formula	space group	system	functional	result
TiMnRuGa	F-43m	double counting: fixed, bands: pbesol, kelvin: 600	PBEsol+DMFT at 600 K with a fixed double counting, paramagnetic	band gap of the paramagnetic state from DMFT 0.0 eV; DMFT local moment m_loc on long timescales 2.30 μB; instantaneous on-site magnetic moment m_inst (DMFT) 2.82 μB
Ta3Fe6ZnGeSb	Imm2	double counting: fixed, bands: pbesol, kelvin: 600	PBEsol+DMFT at 600 K with a fixed double counting, paramagnetic	band gap of the paramagnetic state from DMFT 0.0 eV; mass enhancement m*/m from DFT+DMFT 2.05; DMFT Sommerfeld coefficient Cel/T per formula unit 68.0 mJ/(mol K²); largest persistent on-site moment along one axis in the paramagnetic DMFT solution 0.64 μB; largest DMFT instantaneous local moment m_inst along the spin quantisation axis 1.77 μB
BMn₂Tc	Cmcm	u: 6.0, double counting: fixed, bands: pbesol, kelvin: 600	PBEsol+DMFT at 600 K with U = 6 eV and a fixed double counting, paramagnetic	band gap of the paramagnetic state from DMFT 0.0 eV; mass enhancement m*/m from DFT+DMFT 2.62; DMFT Sommerfeld coefficient Cel/T per formula unit 33.4 mJ/(mol K²); largest persistent on-site moment along one axis in the paramagnetic DMFT solution 1.22 μB; largest DMFT instantaneous local moment m_inst along the spin quantisation axis 2.33 μB
La₃LiRh₈	R3m	-	PBEsol+DMFT at 600 K with a fixed double counting, paramagnetic	band gap of the paramagnetic state from DMFT 0.0 eV; mass enhancement m*/m from DFT+DMFT 1.19; DMFT Sommerfeld coefficient Cel/T per formula unit 26.1 mJ/(mol K²); largest DMFT instantaneous local moment m_inst along the spin quantisation axis 1.25 μB; largest persistent on-site moment along one axis in the paramagnetic DMFT solution 0.11 μB